DFT results

| formula | space group | experiment | functional | remark | bulk modulus B0 [GPa] |
|---|---|---|---|---|---|
| Ag5Al2 | R-3m, no. 166 | - | DFT-PBEsol | - | 112 |
| BaPtAuBi2 | P2_1/m, no. 11 | - | PET-OMAD-S (machine-learned potential) | - | 69 |
| ScFe3 | R-3m, no. 166 | - | DFT-PBEsol | - | 166 |
| ordered In0.2Ga0.8As | I-4m2, no. 119 | - | SevenNet-l3i5 (machine-learned potential) | - | 57 |
| ordered Hf0.2Ti0.8C | C2/m, no. 12 | - | PET-OMat-S (machine-learned potential) | - | 239 |
| NbRu3Ge2 | P4/mmm, no. 123 | - | DFT-PBEsol | - | 247 |
| NbWSi2C4 | P3m1, no. 156 | - | PET-OMat-S (machine-learned potential) | - | 202 |
| Zn3S2Te | P3m1, no. 156 | - | DFT-PBEsol | - | 65 |
| Ca3Au4Ge2 | C2/m, no. 12 | - | PET-OMAD-S (machine-learned potential) | - | 68 |
| AgInTiS3 | Cmcm, no. 63 | - | DFT-PBEsol | - | 61 |
| Sc3Rh2 | P-3m1, no. 164 | - | PET-OMat-S (machine-learned potential) | - | 102 |
| LaPtAu3 | Imm2, no. 44 | - | DFT-r2SCAN | - | 116 |
| Ti4CoIr3As4 | P-43m, no. 215 | - | DFT-r2SCAN | - | 182 |
| LaYNi4Sn2 | P-6m2, no. 187 | - | DFT-PBEsol | - | 93 |
| Au2CuSn3 | Cmcm, no. 63 | - | PET-MAD-S 1.6 (machine-learned potential) | - | 82 |
| Fe2Ir3 | R-3m, no. 166 | - | DFT-PBEsol | - | 281 |
| La2Pd6Zn | P-3m1, no. 164 | - | DFT-PBEsol | - | 123 |
| Ca6HfS8 | Fm-3m | - | DFT-PBEsol | - | 55 |
| Cu2ZnSiS2Se2 | C2, no. 5 | - | DFT-PBEsol | - | 82 |
| NiPo | P63/mmc | - | PET-MAD-S 1.6 (machine-learned potential) | - | 92 |
| MnCoPtGa | F-43m, no. 216 | - | PET-OMat-S (machine-learned potential) | - | 165 |
| Sn6Te2Se3 | C2, no. 5 | - | PET-OMAD-S (machine-learned potential) | - | 39 |
| Cs2CuNbS4 | Fddd | - | PET-OMat-S (machine-learned potential) | - | 16 |
| HgMg2SeSTe | Cm | - | PET-OMat-S (machine-learned potential) | - | 42 |
| ordered Ba0.5Sr0.375Ca0.125Te | R-3m, no. 166 | - | PET-MAD-S 1.6 (machine-learned potential) | - | 34 |
| wurtzite HgSe | - | HgSe (zincblende, F-43m): bulk modulus = 50 GPa | DFT-PBEsol | - | 51 |
| ordered Cd0.8Hg0.2Se0.2Te0.8 | Cm, no. 8 | - | DFT-PBEsol | doubtful: it relaxed to a cell whose proportions differ from the given one's by over 8% | 43 |
| Cs2IrFCl5 | I4mm, no. 107 | - | DFT-PBEsol | - | 11 |
| Ba3In2As4 | C2/m | - | DFT-PBEsol | - | 33 |
| Ti3Mn5In | Imm2 | - | MACE-MPA-0 (machine-learned potential) | - | 98 |
| Co4Pd5Ni4 | I4/m, no. 87 | - | PET-OMat-S (machine-learned potential) | - | 169 |
| ordered NaGa0.5Al0.5O2 | I-4, no. 82 | - | MACE-MPA-0 (machine-learned potential) | - | 74 |